First-principles data

Nb3B3C (space group Cmcm), r2SCAN-optimized geometry with lattice parameters c < a < b; LAK; Sharvin conductance per unit area through the (111) plane: 0.507 ×10¹⁵ S/m²
Ta5As4 (space group I4/m), r2SCAN structure; r²SCAN; Sharvin conductance per unit area through the (001) plane: 0.325 ×10¹⁵ S/m²; Sharvin conductance per unit area through the (100) plane: 0.201 ×10¹⁵ S/m²; Sharvin conductance per unit area through the (110) plane: 0.197 ×10¹⁵ S/m²; Sharvin conductance per unit area through the (101) plane: 0.314 ×10¹⁵ S/m²; Sharvin conductance per unit area through the (111) plane: 0.304 ×10¹⁵ S/m²
LaPdTl (space group P-62m), r2SCAN structure; r²SCAN; Sharvin conductance per unit area through the (0001) plane: 0.484 ×10¹⁵ S/m²; Sharvin conductance per unit area through the (10-10) plane: 0.312 ×10¹⁵ S/m²; Sharvin conductance per unit area through the (11-20) plane: 0.306 ×10¹⁵ S/m²; Sharvin conductance per unit area through the (10-11) plane: 0.476 ×10¹⁵ S/m²
C14 Laves phase LuRe2, after r2SCAN structural relaxation; LAK; Sharvin conductance per unit area through the (0001) plane: 0.614 ×10¹⁵ S/m²; Sharvin conductance per unit area through the (10-10) plane: 0.487 ×10¹⁵ S/m²; Sharvin conductance per unit area through the (11-20) plane: 0.499 ×10¹⁵ S/m²; Sharvin conductance per unit area through the (10-11) plane: 0.554 ×10¹⁵ S/m²
V2B3 (space group Cmcm), r2SCAN-optimized geometry with lattice parameters c < a < b; PBEsol; Sharvin conductance per unit area through the (111) plane: 0.774 ×10¹⁵ S/m²
TiB (space group Pnma); r²SCAN (remark: not checked against measurements); Sharvin conductance per unit area through the (111) plane: 0.851 ×10¹⁵ S/m²; mean ballistic G/A, averaged over all planes: 0.714 ×10¹⁵ S/m²
RbAu4In6 (space group P-6m2), after r2SCAN structural relaxation; r²SCAN + SOC; Sharvin conductance per unit area through the (0001) plane: 0.497 ×10¹⁵ S/m²; Sharvin conductance per unit area through the (10-10) plane: 0.338 ×10¹⁵ S/m²; Sharvin conductance per unit area through the (11-20) plane: 0.342 ×10¹⁵ S/m²; Sharvin conductance per unit area through the (10-11) plane: 0.463 ×10¹⁵ S/m²
LuNiC2 (space group Amm2), r2SCAN-optimized geometry with lattice parameters a < b < c; r²SCAN + SOC (remark: the lattice has imaginary phonons at 295 K in one or more functionals); Sharvin conductance per unit area through the (001) plane: 0.173 ×10¹⁵ S/m²; Sharvin conductance per unit area through the (100) plane: 0.585 ×10¹⁵ S/m²; Sharvin conductance per unit area through the (010) plane: 0.265 ×10¹⁵ S/m²; Sharvin conductance per unit area through the (110) plane: 0.470 ×10¹⁵ S/m²; Sharvin conductance per unit area through the (101) plane: 0.511 ×10¹⁵ S/m²; Sharvin conductance per unit area through the (011) plane: 0.236 ×10¹⁵ S/m²
TiRuGe (space group Ima2), r2SCAN-optimized geometry with lattice parameters c < a < b; r²SCAN + SOC; Sharvin conductance per unit area through the (111) plane: 0.192 ×10¹⁵ S/m²
Zr5Pb3Te (space group P63/mcm), after r2SCAN structural relaxation; PBEsol; Sharvin conductance per unit area through the (0001) plane: 0.234 ×10¹⁵ S/m²; Sharvin conductance per unit area through the (10-10) plane: 0.158 ×10¹⁵ S/m²; Sharvin conductance per unit area through the (11-20) plane: 0.159 ×10¹⁵ S/m²; Sharvin conductance per unit area through the (10-11) plane: 0.212 ×10¹⁵ S/m²
NbGe2 (space group P6222), r2SCAN structure; r²SCAN + SOC; Sharvin conductance per unit area through the (0001) plane: 0.395 ×10¹⁵ S/m²; Sharvin conductance per unit area through the (10-10) plane: 0.407 ×10¹⁵ S/m²; Sharvin conductance per unit area through the (11-20) plane: 0.419 ×10¹⁵ S/m²; Sharvin conductance per unit area through the (10-11) plane: 0.426 ×10¹⁵ S/m²
CsCl-type ScPd; RPBE (remark: not checked against measurements); Sharvin conductance per unit area through the (001) plane: 0.821 ×10¹⁵ S/m²; Sharvin conductance per unit area through the (110) plane: 0.930 ×10¹⁵ S/m²; Sharvin conductance per unit area through the (111) plane: 0.979 ×10¹⁵ S/m²; mean ballistic G/A, averaged over all planes: 0.924 ×10¹⁵ S/m²
MgNiGe (space group Pnma); r²SCAN + SOC (remark: not checked against measurements); Sharvin conductance per unit area through the (111) plane: 0.588 ×10¹⁵ S/m²; mean ballistic G/A, averaged over all planes: 0.533 ×10¹⁵ S/m²
NiRhP (space group P-62m), after r2SCAN structural relaxation; r²SCAN; Sharvin conductance per unit area through the (0001) plane: 0.409 ×10¹⁵ S/m²; Sharvin conductance per unit area through the (10-10) plane: 0.414 ×10¹⁵ S/m²; Sharvin conductance per unit area through the (11-20) plane: 0.416 ×10¹⁵ S/m²; Sharvin conductance per unit area through the (10-11) plane: 0.411 ×10¹⁵ S/m²
Pd5AgP (space group P4/mmm); r²SCAN + SOC (remark: not checked against measurements); Sharvin conductance per unit area through the (001) plane: 0.571 ×10¹⁵ S/m²; Sharvin conductance per unit area through the (100) plane: 0.546 ×10¹⁵ S/m²; Sharvin conductance per unit area through the (110) plane: 0.581 ×10¹⁵ S/m²; Sharvin conductance per unit area through the (101) plane: 0.564 ×10¹⁵ S/m²; Sharvin conductance per unit area through the (111) plane: 0.574 ×10¹⁵ S/m²; mean ballistic G/A, averaged over all planes: 0.567 ×10¹⁵ S/m²